Simulation summary

Task: estimate the DFT (r2SCAN) result for the point defect Cr(Pd) in dipalladium silicide in P6̄2m (energetically preferred site among the inequivalent ones).
Answer: QTAIM atomic charge q(Cr) 0.93 e, magnetic moment on the Cr atom 3.71 μB, trace of the relaxation volume tensor 1.7 Å3, minimum Cr-Si distance 2.68 Å and minimum Cr-Pd distance 2.78 Å